Computed values

r2SCAN meta-GGA predicts that Sc$_{2}$MgAu [P4/mmm] has an Im ε$_{inter}$ at ħω = 3 eV of 8.6 and an Im ε$_{inter}$ at ħω = 5 eV of 8.0.
r2SCAN meta-GGA predicts that PdPt$_{2}$ [I4/mmm] has an Im ε$_{inter}$ at ħω = 0.5 eV of 98, an Im ε$_{inter}$ at ħω = 0.75 eV of 64, an Im ε$_{inter}$ at ħω = 1 eV of 47, an Im ε$_{inter}$ at ħω = 1.25 eV of 38, an Im ε$_{inter}$ at ħω = 1.5 eV of 31 and an Im ε$_{inter}$ at ħω = 2 eV of 20.
r2SCAN meta-GGA predicts that YHfPd2 [P4/mmm] has an Im ε$_{inter}$ at ħω = 3 eV of 5.8 and an Im ε$_{inter}$ at ħω = 5 eV of 12.
r2SCAN meta-GGA gives Pd$_{5}$HgAs [P4/mmm] an Im ε$_{inter}$ at ħω = 3 eV of 11 and an Im ε$_{inter}$ at ħω = 5 eV of 5.0.
r2SCAN meta-GGA predicts that Ca$_{2}$CuAl$_{2}$ [Immm] has an Im ε$_{inter}$ at ħω = 0.5 eV of 38, an Im ε$_{inter}$ at ħω = 0.75 eV of 25, an Im ε$_{inter}$ at ħω = 1 eV of 31, an Im ε$_{inter}$ at ħω = 1.25 eV of 40, an Im ε$_{inter}$ at ħω = 1.5 eV of 23 and an Im ε$_{inter}$ at ħω = 2 eV of 10.
r²SCAN+rVV10 gives CaLa$_{2}$YBi$_{4}$ [P2/m] an Im ε$_{inter}$ at ħω = 0.5 eV of 15, an Im ε$_{inter}$ at ħω = 0.75 eV of 19, an Im ε$_{inter}$ at ħω = 1 eV of 16, an Im ε$_{inter}$ at ħω = 1.25 eV of 13, an Im ε$_{inter}$ at ħω = 1.5 eV of 10 and an Im ε$_{inter}$ at ħω = 2 eV of 8.2.
r2SCAN meta-GGA gives SrGa$_{2}$Al$_{6}$ [P4/mmm] an Im ε$_{inter}$ at ħω = 3 eV of 17 and an Im ε$_{inter}$ at ħω = 5 eV of 2.4.
r2SCAN meta-GGA gives Au$_{2}$CuAl [Fm$\bar{3}$m] an Im ε$_{inter}$ at ħω = 0.5 eV of 10, an Im ε$_{inter}$ at ħω = 0.75 eV of 19, an Im ε$_{inter}$ at ħω = 1 eV of 7.7, an Im ε$_{inter}$ at ħω = 1.25 eV of 4.0, an Im ε$_{inter}$ at ħω = 1.5 eV of 3.6 and an Im ε$_{inter}$ at ħω = 2 eV of 5.1.
r²SCAN+rVV10 predicts that ScHfTe$_{4}$ [P2/m] has an Im ε$_{inter}$ at ħω = 0.5 eV of 21, an Im ε$_{inter}$ at ħω = 0.75 eV of 11, an Im ε$_{inter}$ at ħω = 1 eV of 5.2, an Im ε$_{inter}$ at ħω = 1.25 eV of 4.2, an Im ε$_{inter}$ at ħω = 1.5 eV of 7.7 and an Im ε$_{inter}$ at ħω = 2 eV of 14.
r2SCAN meta-GGA predicts that L12-ordered Pt$_{3}$Cu has an Im ε$_{inter}$ at ħω = 3 eV of 9.9 and an Im ε$_{inter}$ at ħω = 5 eV of 4.3.
r2SCAN meta-GGA gives YB$_{4}$ [P4/mbm] an Im ε$_{inter}$ at ħω = 0.5 eV of 53, an Im ε$_{inter}$ at ħω = 0.75 eV of 44, an Im ε$_{inter}$ at ħω = 1 eV of 28, an Im ε$_{inter}$ at ħω = 1.25 eV of 14, an Im ε$_{inter}$ at ħω = 1.5 eV of 9.4 and an Im ε$_{inter}$ at ħω = 2 eV of 7.3.
r2SCAN meta-GGA gives Sr$_{3}$PdAl$_{3}$Si$_{2}$ [P$\bar{6}$2m] an Im ε$_{inter}$ at ħω = 3 eV of 13 and an Im ε$_{inter}$ at ħω = 5 eV of 5.4.
r2SCAN meta-GGA gives SrLa2Si2 [P4/mbm] an Im ε$_{inter}$ at ħω = 3 eV of 10 and an Im ε$_{inter}$ at ħω = 5 eV of 6.9.
r2SCAN meta-GGA predicts that SrAu2Ga2Sn [P-3m1] has an Im ε$_{inter}$ at ħω = 3 eV of 8.5 and an Im ε$_{inter}$ at ħω = 5 eV of 4.2.
r2SCAN meta-GGA predicts that Sc$_{4}$Co$_{3}$Zn [P4/mmm] has an Im ε$_{inter}$ at ħω = 0.5 eV of 41, an Im ε$_{inter}$ at ħω = 0.75 eV of 17, an Im ε$_{inter}$ at ħω = 1 eV of 11, an Im ε$_{inter}$ at ħω = 1.25 eV of 13, an Im ε$_{inter}$ at ħω = 1.5 eV of 13 and an Im ε$_{inter}$ at ħω = 2 eV of 13.
r2SCAN meta-GGA predicts that Sc4BiSbSe2 [P2/m] has an Im ε$_{inter}$ at ħω = 3 eV of 11 and an Im ε$_{inter}$ at ħω = 5 eV of 8.0.